Calculated properties

4H-SiC (P6_3mc), sulfur–carbon complex (S_C–C_Si), 4H polytype, charge +1, spin 1/2, on the hexagonal site of C and the quasi-cubic site of Si, about Cs symmetry, nucleus: Si with 4 C at 1.87 to 1.95 Å, 3.06 Å from the atom with the most spin, mean of 2 alike by HSE06 (remark: the isotropic part lacks core polarization) → smallest-magnitude principal value of the ²⁹Si hyperfine tensor -16.9 MHz, ²⁹Si principal hyperfine coupling constant (intermediate in magnitude) -17.7 MHz, ²⁹Si A-tensor eigenvalue of greatest magnitude -22.6 MHz
Si, sulfur–platinum complex (S_Si–Pt_Si), charge +1, spin 1/2, about C1 symmetry, nucleus: Si with 4 Si at 2.35 to 2.37 Å, 3.86 Å from the atom with the most spin, mean of 2 alike by HSE06 (remark: the isotropic part lacks core polarization) → smallest-magnitude principal value of the ²⁹Si hyperfine tensor -30.9 MHz, ²⁹Si principal hyperfine coupling constant (intermediate in magnitude) -32.3 MHz, ²⁹Si A-tensor eigenvalue of greatest magnitude -45.8 MHz
tetragonal HfSiO4 (I4_1/amd), fluorine–boron complex (F_O–B_Si), charge -1, spin 1/2, about Cs symmetry, nucleus: Si with 4 O at 1.65 to 1.70 Å, 2.55 Å from the atom with the most spin by HSE06 (remark: this charge is never the stable one; the isotropic part lacks core polarization) → smallest-magnitude principal value of the ²⁹Si hyperfine tensor -108 MHz, ²⁹Si principal hyperfine coupling constant (intermediate in magnitude) -108 MHz, ²⁹Si A-tensor eigenvalue of greatest magnitude -157 MHz
sinoite (Si2N2O), nitrogen–nitrogen complex (N_O–N_O), charge +1, spin 1/2, about Cs symmetry, nucleus: Si with 4 N at 1.69 to 1.84 Å, 1.84 Å from the atom with the most spin, mean of 2 alike by HSE06 (remark: the isotropic part lacks core polarization) → smallest-magnitude principal value of the ²⁹Si hyperfine tensor 14.9 MHz, ²⁹Si principal hyperfine coupling constant (intermediate in magnitude) 15.4 MHz, ²⁹Si A-tensor eigenvalue of greatest magnitude 16.8 MHz
α-quartz SiO2 (P3221), Hf on Si's site next to S on O's site, charge +1, spin 1/2, about C1 symmetry, nucleus: Si with 3 O at 1.60 Å and 1 S at 2.13 Å, 2.13 Å from the atom with the most spin by HSE06 (remark: the isotropic part lacks core polarization) → smallest-magnitude principal value of the ²⁹Si hyperfine tensor 25.6 MHz, ²⁹Si principal hyperfine coupling constant (intermediate in magnitude) 26.3 MHz, ²⁹Si A-tensor eigenvalue of greatest magnitude 27.5 MHz
zinc-blende Si0.5Ge0.5, fluorine–boron complex (F_i–B_Si), an ordered alloy, charge -1, spin 1/2, about C3v symmetry, nucleus: Si with 4 Ge at 2.36 to 2.40 Å, 2.36 Å from the atom with the most spin, mean of 3 alike by HSE06 (remark: this charge is never the stable one; probably depends on the cell's size; the isotropic part lacks core polarization) → smallest-magnitude principal value of the ²⁹Si hyperfine tensor -69.3 MHz, ²⁹Si principal hyperfine coupling constant (intermediate in magnitude) -69.6 MHz, ²⁹Si A-tensor eigenvalue of greatest magnitude -76.4 MHz
beta-Si3N4 (P6_3/m), hafnium–aluminum complex (Hf_Si–Al_Si), charge 0, spin 1/2, about Cs symmetry, nucleus: Si with 4 N at 1.69 to 1.77 Å, 3.39 Å from the atom with the most spin, mean of 2 alike by HSE06 (remark: the isotropic part lacks core polarization) → smallest-magnitude principal value of the ²⁹Si hyperfine tensor 3.70 MHz, ²⁹Si principal hyperfine coupling constant (intermediate in magnitude) 5.07 MHz, ²⁹Si A-tensor eigenvalue of greatest magnitude 5.27 MHz
monoclinic HfO2, zirconium–silicon complex (Zr_Hf–Si_Hf), charge -1, spin 1/2, about C1 symmetry, nucleus: Si with 3 O at 1.67 to 1.70 Å, part of the defect and with the most spin by HSE06 (remark: the isotropic part lacks core polarization) → smallest-magnitude principal value of the ²⁹Si hyperfine tensor -1685 MHz, ²⁹Si principal hyperfine coupling constant (intermediate in magnitude) -1686 MHz, ²⁹Si A-tensor eigenvalue of greatest magnitude -1866 MHz